Computed values

Formula, Space group, Method, Bulk modulus [GPa]
Na3Ce2(CO3)4F, P63/mmc, r²SCAN+U, 83
cubic Zr4Ir2N, "Fd-3m, #227", DFT-r2SCAN, 195